HSE predicts that bismuth oxyfluoride (BiOF) (space group R-3m) has a bulk modulus B of 61 GPa.

MACE-MPA-0 (machine-learned potential) predicts that C3H9Br2IO (space group C2/c) has a bulk modulus B of 10 GPa.